Relaxed structures from a DFT study of the Ga vacancy at the As core of the Frank partial of vacancy type in GaAs (F-43m)

They can include metastable forms and reference structures, such as a clean host or a free molecule. Learned potentials proposed many of the starting structures, and made any amorphous part.

The defect in the dipole's cell (As308Ga307, charge +2, net moment 1 μB), relaxed in r2SCAN:
615
Lattice="21.3215 -21.2769 -1.8854 20.0624 21.2769 1.9412 0 0 16.0337" pbc="T T T"
Ga 26.263 -11.027 0.036
As 26.281 -8.574 0.033
As 19.373 -8.49 0.045
Ga 21.695 -7.748 0.043
Ga 28.535 -7.623 0.009
As 33.069 -7.485 0.034
Ga 14.803 -7.352 0.022
Ga 7.859 -6.615 0.042
As 21.716 -5.304 0.037
As 28.518 -5.214 0.019
As 14.838 -4.905 -0.003
Ga 24.018 -4.538 0.032
Ga 17.204 -4.345 0.047
As 7.909 -4.141 0.03
Ga 30.564 -3.893 0.033
Ga 10.274 -3.588 -0.039
Ga 3.336 -2.948 0.034
As 24.125 -2.105 0.026
Ga 29.564 -1.702 0.034
Ga 26.39 -1.223 0.017
Ga 12.67 -0.557 0.042
As 19.078 -18.337 0.095
Ga 21.457 -17.571 0.102
As 21.554 -15.109 0.075
Ga 23.904 -14.323 0.068
Ga 16.927 -14.084 0.071
As 23.947 -11.863 0.052
As 16.985 -11.615 0.055
Ga 19.332 -10.939 0.056
Ga 12.422 -10.375 0.067
As 12.438 -7.912 0.071
Ga 35.269 -6.277 0.053
As 35.276 -3.748 0.05
Ga 37.63 -2.855 0.056
As 17.287 -1.934 0.079
Ga 19.598 -1.174 0.051
As 3.469 -0.463 0.053
As 37.698 -0.357 0.05
Ga 14.979 2.105 0.233
As 12.61 1.745 0.903
Ga 9.455 7.545 1.808
As 14.087 7.633 1.94
As 9.526 10.001 1.886
Ga 11.683 11.303 1.917
Ga 27.418 -14.273 2.042
As 27.451 -11.779 2.045
Ga 29.671 -10.634 2.018
As 22.832 -8.578 2.047
As 15.912 -8.241 2.042
As 29.756 -8.175 2.033
Ga 25.142 -7.758 2.038
Ga 31.894 -6.808 2.043
As 25.155 -5.31 2.035
As 18.306 -5.194 2.049
Ga 20.621 -4.455 2.043
Ga 27.419 -4.393 2.024
As 31.892 -4.297 2.04
Ga 13.729 -4.119 2.024
As 4.491 -3.825 2.034
Ga 6.876 -3.157 2.036
Ga 34.053 -2.946 2.048
As 20.722 -2.02 2.04
As 27.747 -1.962 2.025
As 13.731 -1.723 1.977
Ga 23.028 -1.245 2.035
Ga 16.113 -1.092 2.05
As 7.135 -0.64 2.031
As 34.06 -0.311 2.041
Ga 4.777 0.328 2.031
Ga 31.875 0.999 2.029
As 23.032 1.182 2.034
Ga 25.334 1.963 2.026
Ga 18.564 2.101 2.047
As 4.944 2.829 2.027
As 32.147 3.486 2.02
Ga 7.345 3.632 2.047
Ga 34.529 4.042 2.022
As 25.31 4.371 2.016
As 18.54 4.526 2.034
Ga 27.653 4.947 2.015
Ga 20.834 5.312 2.02
As 7.329 6.195 1.956
As 34.636 6.533 2.009
As 27.724 7.381 2.002
As 20.845 7.749 1.994
Ga 30.101 7.886 2.004
Ga 23.162 8.492 1.996
Ga 16.334 8.575 1.969
As 30.119 10.348 1.994
As 23.185 10.936 1.982
As 16.301 11.014 1.954
Ga 25.525 11.622 1.988
Ga 18.608 11.864 1.966
As 25.558 14.072 1.977
As 18.629 14.319 1.956
Ga 20.968 15.108 1.967
As 21.031 17.567 1.961
As 22.651 -18.401 2.106
Ga 17.912 -17.478 2.095
As 25.086 -15.137 2.072
As 18.038 -14.996 2.079
Ga 20.396 -14.266 2.077
As 20.46 -11.804 2.062
As 13.534 -11.313 2.062
Ga 22.794 -11.033 2.055
Ga 15.885 -10.695 2.057
Ga 18.267 -7.627 2.052
As 8.951 -7.546 2.051
Ga 11.301 -6.951 2.054
As 11.319 -4.463 2.054
Ga 38.931 0.458 2.055
As 16.301 1.298 2.073
Ga 13.981 5.246 2.146
As 11.566 4.717 2.632
As 12.81 1.46 3.387
As 10.825 6.862 3.7
Ga 12.882 8.253 3.919
As 12.886 10.684 3.935
As 15.141 14.236 3.947
Ga 26.252 -11.027 4.047
As 26.273 -8.573 4.045
As 12.441 -7.918 4.035
Ga 28.513 -7.594 4.032
As 33.073 -7.494 4.05
As 21.717 -5.306 4.048
As 28.505 -5.194 4.037
As 14.846 -4.932 4.049
Ga 24.02 -4.541 4.042
Ga 17.202 -4.338 4.049
Ga 30.561 -3.891 4.041
Ga 3.337 -2.954 4.031
As 24.131 -2.108 4.041
As 17.285 -1.922 4.021
Ga 29.562 -1.7 4.02
Ga 19.598 -1.17 4.029
Ga 26.396 -1.227 4.039
Ga 12.705 -0.849 4.044
As 3.476 -0.469 4.007
Ga 1.136 0.402 4.002
As 30.538 0.504 4.038
Ga 35.348 0.516 4.037
As 26.417 1.155 4.045
Ga 21.911 2.026 4.031
Ga 15.115 2.101 4.003
As 35.598 3.053 4.032
Ga 3.713 3.664 4.002
As 28.734 4.132 4.041
As 21.931 4.46 4.025
Ga 31.12 4.494 4.036
Ga 24.236 5.205 4.036
Ga 17.453 5.349 4.045
As 31.202 6.955 4.015
Ga 33.563 7.5 4.015
As 24.274 7.635 4
As 17.438 7.776 3.993
Ga 26.612 8.293 3.986
Ga 19.738 8.591 4.001
As 26.637 10.727 3.986
As 19.744 11.036 3.977
Ga 29.01 11.268 3.998
Ga 15.124 11.759 3.957
Ga 22.071 11.804 3.985
As 22.111 14.259 3.974
Ga 24.463 14.978 3.984
Ga 17.458 15.125 3.958
As 17.492 17.594 3.95
Ga 19.857 18.401 3.96
As 19.948 20.878 3.954
As 19.082 -18.337 4.101
Ga 21.462 -17.574 4.106
As 21.553 -15.111 4.084
Ga 23.902 -14.328 4.075
Ga 16.923 -14.084 4.081
As 23.941 -11.866 4.062
As 16.98 -11.612 4.07
Ga 19.331 -10.943 4.067
Ga 12.426 -10.375 4.054
As 19.373 -8.496 4.058
Ga 21.696 -7.75 4.052
Ga 14.809 -7.367 4.06
Ga 7.847 -6.626 4.057
Ga 35.271 -6.278 4.063
As 7.887 -4.151 4.062
As 35.275 -3.749 4.052
Ga 37.629 -2.854 4.066
As 37.695 -0.356 4.056
Ga 8.215 0.11 4.145
As 19.621 1.259 4.056
As 8.548 2.607 4.076
As 15.187 4.487 4.088
Ga 10.255 -3.639 4.157
Ga 11.046 2.946 4.258
As 10.339 -1.213 4.771
Ga 28.625 1.841 4.8
Ga 9.507 7.336 5.801
As 9.581 9.869 5.843
As 7.304 6.16 5.91
Ga 11.682 11.287 5.938
Ga 27.443 -14.288 6.05
As 27.463 -11.793 6.04
Ga 29.703 -10.687 5.977
As 29.77 -8.209 6.012
Ga 25.141 -7.756 6.05
Ga 31.89 -6.803 6.045
As 25.156 -5.308 6.048
Ga 27.417 -4.384 6.045
As 31.891 -4.29 6.047
As 4.456 -3.839 6.043
As 20.698 -2.024 6.039
As 27.763 -1.956 6.044
As 13.895 -1.61 6.031
Ga 23.007 -1.252 6.04
Ga 16.246 -1.056 6.029
Ga 4.639 0.347 6.033
Ga 31.935 0.878 6.04
As 22.963 1.174 6.046
Ga 25.242 1.921 6.038
Ga 18.488 2.11 6.042
As 4.919 2.83 6.003
As 32.144 3.424 6.029
Ga 7.328 3.623 6.021
Ga 34.513 4.034 6.034
As 25.346 4.351 6.027
Ga 27.674 5.076 6.024
Ga 20.842 5.305 6.034
As 34.633 6.527 6.024
As 13.98 7.494 5.957
As 27.706 7.474 6.012
As 20.863 7.744 5.999
Ga 30.1 7.901 6.014
Ga 16.248 8.505 5.988
Ga 23.175 8.494 6.003
As 30.123 10.356 6.006
As 23.185 10.933 5.991
As 16.274 10.965 5.967
Ga 25.529 11.598 5.997
Ga 18.586 11.84 5.978
As 25.553 14.051 5.99
As 18.618 14.302 5.966
Ga 20.96 15.098 5.974
As 21.029 17.561 5.965
As 22.656 -18.4 6.113
Ga 17.913 -17.479 6.101
As 25.098 -15.137 6.077
As 18.038 -14.996 6.086
Ga 20.395 -14.267 6.085
As 20.46 -11.804 6.073
As 13.525 -11.29 6.075
Ga 22.792 -11.033 6.065
Ga 15.882 -10.695 6.079
As 22.832 -8.577 6.058
As 15.908 -8.24 6.078
As 8.963 -7.553 6.06
Ga 18.263 -7.626 6.061
Ga 11.346 -7.076 6.066
As 18.298 -5.194 6.054
As 11.404 -4.647 6.066
Ga 20.613 -4.457 6.052
Ga 13.75 -4.041 6.058
Ga 6.821 -3.161 6.066
Ga 34.067 -2.961 6.057
As 6.903 -0.627 6.087
As 34.12 -0.341 6.05
Ga 38.94 0.456 6.061
As 16.179 1.344 6.058
As 18.547 4.534 6.054
Ga 14.012 5.057 6.125
As 12.036 3.508 6.494
As 10.365 -1.17 7.293
Ga 28.625 1.843 7.273
Ga 12.692 -0.49 7.846
As 10.653 6.865 7.862
As 12.867 10.621 7.949
Ga 26.264 -11.031 8.05
As 26.282 -8.577 8.049
Ga 28.535 -7.625 8.03
As 28.518 -5.216 8.039
Ga 10.275 -3.591 7.963
As 24.123 -2.104 8.046
As 17.31 -1.924 8.033
Ga 26.388 -1.221 8.036
Ga 8.31 0.213 7.961
Ga 1.136 0.403 8.037
As 30.536 0.504 8.038
As 26.415 1.16 8.031
As 19.597 1.261 8.046
As 35.6 3.05 8.038
Ga 3.72 3.667 8.001
As 28.735 4.139 8.012
As 21.931 4.459 8.042
Ga 31.122 4.497 8.019
Ga 24.236 5.203 8.016
As 31.203 6.959 8.018
Ga 33.561 7.516 8.023
As 24.269 7.633 8.015
As 17.458 7.791 7.987
Ga 12.826 8.158 7.965
Ga 26.608 8.289 8.034
Ga 19.754 8.597 7.994
As 26.633 10.723 8.013
As 19.748 11.038 7.984
Ga 29.003 11.266 8.01
Ga 15.103 11.735 7.966
Ga 22.073 11.803 7.992
As 15.135 14.223 7.957
As 22.104 14.255 7.983
Ga 24.452 14.968 7.988
Ga 17.454 15.118 7.968
As 17.494 17.592 7.959
Ga 19.864 18.402 7.968
As 19.974 20.881 7.96
As 19.082 -18.337 8.107
Ga 21.462 -17.571 8.111
As 21.556 -15.109 8.089
Ga 23.906 -14.325 8.079
Ga 16.929 -14.085 8.091
As 23.948 -11.865 8.066
As 16.987 -11.616 8.08
Ga 19.334 -10.939 8.077
Ga 12.425 -10.37 8.092
As 19.374 -8.489 8.068
As 12.439 -7.905 8.102
Ga 21.697 -7.747 8.062
As 33.067 -7.485 8.054
Ga 14.799 -7.324 8.083
Ga 7.86 -6.613 8.06
Ga 35.268 -6.278 8.073
As 21.716 -5.303 8.056
As 14.831 -4.867 8.093
Ga 24.018 -4.537 8.051
Ga 17.204 -4.335 8.058
As 7.911 -4.139 8.053
Ga 30.562 -3.892 8.052
As 35.275 -3.749 8.068
Ga 3.339 -2.949 8.05
Ga 37.63 -2.856 8.074
Ga 29.562 -1.701 8.052
Ga 19.615 -1.167 8.053
As 3.477 -0.463 8.062
As 37.698 -0.357 8.068
Ga 35.35 0.514 8.062
Ga 21.894 2.026 8.055
Ga 15.093 2.12 8.094
As 8.5 2.848 8.071
As 15.216 4.512 8.136
Ga 17.471 5.374 8.068
Ga 10.54 4.404 8.208
As 12.685 1.895 8.299
Ga 9.436 7.535 9.846
As 9.525 9.992 9.915
Ga 11.68 11.304 9.942
Ga 29.672 -10.644 10.048
Ga 27.418 -4.391 10.041
As 27.744 -1.961 10.044
As 13.768 -1.436 10.01
Ga 16.202 -1.063 10.005
Ga 4.782 0.334 10.04
Ga 31.876 0.999 10.046
Ga 25.322 1.965 10.046
As 4.899 2.835 10.03
As 32.149 3.486 10.037
Ga 7.261 3.667 10.036
Ga 34.531 4.042 10.04
As 25.31 4.373 10.04
Ga 27.653 4.948 10.037
As 7.298 6.211 9.965
As 34.638 6.533 10.028
As 27.725 7.383 10.023
As 14.086 7.577 9.963
As 20.846 7.749 10.012
Ga 30.102 7.89 10.025
Ga 23.163 8.494 10.017
Ga 16.329 8.552 9.994
As 30.121 10.352 10.017
As 23.185 10.936 10.001
As 16.296 10.995 9.975
Ga 25.525 11.624 10.007
Ga 18.603 11.854 9.987
As 25.559 14.072 9.996
As 18.627 14.311 9.976
Ga 20.967 15.104 9.987
As 21.033 17.565 9.979
As 22.642 -18.401 10.124
Ga 17.918 -17.482 10.111
As 25.079 -15.133 10.092
As 18.043 -15.001 10.095
Ga 20.401 -14.269 10.094
Ga 27.409 -14.268 10.072
As 20.464 -11.806 10.08
As 27.448 -11.777 10.065
As 13.538 -11.309 10.083
Ga 22.797 -11.036 10.073
Ga 15.888 -10.692 10.082
As 22.835 -8.58 10.064
As 15.918 -8.234 10.075
As 29.757 -8.182 10.055
Ga 25.144 -7.761 10.055
Ga 18.27 -7.611 10.073
As 8.97 -7.511 10.073
Ga 11.319 -6.897 10.075
Ga 31.892 -6.807 10.062
As 25.155 -5.312 10.052
As 18.305 -5.174 10.068
As 11.328 -4.384 10.079
Ga 20.622 -4.447 10.061
As 31.892 -4.296 10.057
Ga 13.707 -3.922 10.086
As 4.5 -3.817 10.052
Ga 6.887 -3.13 10.057
Ga 34.052 -2.945 10.065
As 20.714 -2.011 10.06
Ga 23.022 -1.241 10.055
As 7.161 -0.608 10.052
As 34.06 -0.31 10.058
Ga 38.934 0.457 10.069
As 23.016 1.186 10.055
As 16.261 1.319 10.058
Ga 18.542 2.112 10.063
As 18.555 4.528 10.068
Ga 20.847 5.315 10.052
Ga 14.037 5.178 10.155
As 11.594 4.615 10.498
As 10.829 6.769 11.693
Ga 12.881 8.213 11.937
As 12.88 10.656 11.947
Ga 28.511 -7.592 12.048
Ga 3.339 -2.949 12.047
Ga 29.562 -1.7 12.035
As 3.484 -0.464 12.023
Ga 1.139 0.402 12.016
As 35.603 3.052 12.048
Ga 3.695 3.672 12.023
As 31.205 6.958 12.033
Ga 33.567 7.502 12.034
As 24.279 7.641 12.02
As 17.401 7.698 12.011
Ga 26.618 8.304 12.006
Ga 19.707 8.551 12.017
As 26.649 10.743 12.005
As 19.73 11.008 11.996
Ga 29.022 11.294 12.017
Ga 15.117 11.745 11.974
Ga 22.061 11.792 12.002
As 15.139 14.226 11.964
As 22.111 14.253 11.992
Ga 24.466 14.983 12.001
Ga 17.456 15.12 11.976
As 17.492 17.591 11.967
Ga 19.858 18.4 11.977
As 19.952 20.878 11.968
As 19.083 -18.339 12.121
Ga 21.463 -17.575 12.13
As 21.554 -15.112 12.104
Ga 23.903 -14.329 12.101
Ga 16.928 -14.091 12.096
As 23.941 -11.868 12.082
As 16.988 -11.622 12.082
Ga 26.252 -11.03 12.07
Ga 19.335 -10.941 12.082
Ga 12.432 -10.357 12.07
As 26.273 -8.574 12.063
As 19.378 -8.492 12.073
As 12.444 -7.891 12.05
Ga 21.7 -7.748 12.068
As 33.074 -7.5 12.062
Ga 14.803 -7.318 12.066
Ga 7.877 -6.57 12.077
Ga 35.27 -6.28 12.076
As 21.719 -5.303 12.064
As 28.505 -5.193 12.053
As 14.844 -4.859 12.051
Ga 24.021 -4.539 12.058
Ga 17.211 -4.3 12.068
As 7.933 -4.076 12.088
Ga 30.561 -3.889 12.058
As 35.276 -3.75 12.067
Ga 37.629 -2.854 12.081
As 24.125 -2.106 12.06
As 17.271 -1.882 12.05
Ga 19.591 -1.16 12.053
Ga 26.391 -1.226 12.057
As 37.698 -0.356 12.071
As 13.104 -0.146 12.074
As 30.539 0.503 12.054
Ga 35.35 0.515 12.053
As 26.417 1.155 12.058
As 19.583 1.27 12.086
Ga 15.051 1.796 12.105
Ga 21.886 2.029 12.053
As 8.37 2.686 12.089
As 28.738 4.133 12.059
As 15.079 4.258 12.116
As 21.931 4.463 12.057
Ga 31.123 4.496 12.054
Ga 17.357 5.241 12.062
Ga 24.238 5.21 12.061
Ga 10.304 -3.487 12.177
Ga 8.242 0.127 12.191
Ga 10.634 3.549 12.455
Ga 28.627 1.841 12.813
As 10.422 -1.031 12.859
As 7.296 6.17 13.944
Ga 9.53 7.296 13.852
As 9.588 9.841 13.863
Ga 11.682 11.278 13.949
Ga 29.702 -10.686 13.988
As 29.769 -8.209 14.023
Ga 13.728 -3.962 14.033
As 13.875 -1.466 14.045
Ga 25.242 1.923 14.049
As 4.873 2.836 14.043
As 32.147 3.422 14.045
Ga 34.517 4.032 14.05
As 25.352 4.353 14.045
Ga 27.68 5.08 14.041
As 34.636 6.525 14.04
As 13.99 7.47 13.962
As 27.712 7.48 14.029
As 20.858 7.744 14.017
Ga 30.106 7.909 14.03
Ga 16.243 8.491 14
Ga 23.174 8.501 14.019
As 30.13 10.368 14.022
As 23.194 10.943 14.007
As 16.274 10.954 13.98
Ga 25.541 11.621 14.013
Ga 18.583 11.833 13.993
As 25.577 14.082 14.008
As 18.618 14.297 13.982
Ga 20.96 15.097 13.99
As 21.031 17.561 13.981
As 22.653 -18.4 14.144
Ga 17.913 -17.482 14.12
As 25.101 -15.135 14.105
As 18.038 -14.999 14.104
Ga 20.395 -14.267 14.104
Ga 27.449 -14.289 14.09
As 20.461 -11.805 14.089
As 27.464 -11.793 14.064
As 13.527 -11.289 14.086
Ga 22.792 -11.033 14.084
Ga 15.885 -10.699 14.08
As 22.833 -8.577 14.074
As 15.914 -8.245 14.06
Ga 25.141 -7.755 14.067
Ga 18.265 -7.618 14.072
As 8.973 -7.534 14.074
Ga 11.353 -7.04 14.078
Ga 31.892 -6.806 14.057
As 25.156 -5.307 14.064
As 18.299 -5.183 14.068
As 11.398 -4.595 14.069
Ga 20.615 -4.454 14.066
Ga 27.417 -4.382 14.059
As 31.893 -4.293 14.062
As 4.461 -3.83 14.061
Ga 6.822 -3.131 14.087
Ga 34.068 -2.962 14.072
As 20.686 -2.02 14.064
As 27.764 -1.955 14.058
Ga 22.999 -1.252 14.06
Ga 16.267 -1.048 14.111
As 6.9 -0.599 14.12
As 34.122 -0.342 14.066
Ga 4.628 0.351 14.061
Ga 38.941 0.455 14.077
Ga 31.936 0.877 14.055
As 22.963 1.175 14.056
Ga 18.474 2.117 14.099
Ga 7.252 3.645 14.094
As 18.506 4.534 14.085
Ga 13.881 5.027 14.086
Ga 20.813 5.306 14.053
As 16.161 1.343 14.215
As 12.029 3.427 14.369
Ga 28.627 1.842 15.284
As 10.346 -1.144 15.361
As 10.702 6.805 15.899
Ga 8.3 0.234 16.011
As 26.418 1.159 16.042
As 28.738 4.137 16.027
Ga 31.124 4.497 16.033
Ga 24.233 5.207 16.028
As 31.205 6.959 16.032
Ga 33.563 7.516 16.036
As 24.271 7.637 16.029
As 17.441 7.769 16.003
Ga 12.827 8.159 15.963
Ga 26.611 8.296 16.048
Ga 19.738 8.585 16.011
As 12.871 10.622 15.956
As 26.639 10.733 16.028
As 19.744 11.031 15.999
Ga 29.01 11.28 16.023
Ga 15.104 11.736 15.976
Ga 22.07 11.801 16.008
As 15.136 14.224 15.97
As 22.107 14.256 15.998
Ga 24.455 14.977 16.005
Ga 17.455 15.12 15.981
As 17.494 17.593 15.973
Ga 19.864 18.403 15.983
As 19.976 20.882 15.976
Ga 1.131 0.403 16.058
As 30.537 0.504 16.054
Ga 35.35 0.513 16.079
As 19.619 1.254 16.072
Ga 21.91 2.025 16.07
As 8.53 2.839 16.083
As 35.6 3.049 16.055
Ga 3.716 3.669 16.051
As 15.09 4.502 16.141
As 21.927 4.459 16.05
Ga 17.376 5.342 16.092
Ga 10.68 4.297 16.238
